Computed values

compound	space group	case	functional	result
Pt3 Se8 Ta1	P3̄m1	-	DFT (r2SCAN)	DOS near EF (about ±0.4 eV) 0.221 states/eV per atom
Hf1 S2 Se2 V1	Cm	nanosheet, 1 layer thick	r2SCAN+D3(BJ)-ATM	cleavage energy Ecl 0.3 J m⁻²
Mg1 Pd4 Si3 Sr2	P4̄m2	neutral Si self-interstitial (Siᵢ), 40-atom supercell, referenced to the pure elements	SevenNet-l3i5 (machine-learned potential)	defect formation enthalpy ΔHf 1.3 eV
Ba1 Mg1 S2(001) surface	Pnma	20.7 Å thick film	MACE-MPA-0+D3(BJ) (machine-learned potential)	surface energy σ 0.8 J m⁻²